Simulation summary

Formula & Space group & Case & Theory & Surface energy [J m⁻²] \\
\hline
KCd2F5 & Immm & (100) surface, 5.2 Å film & DFT-PBEsol & 0.55 \\
NiZr$_{2}$Si$_{2}$ & C2/m, #12 & (010) slab, 5.8 Å film & DFT-PBEsol & 2.54 \\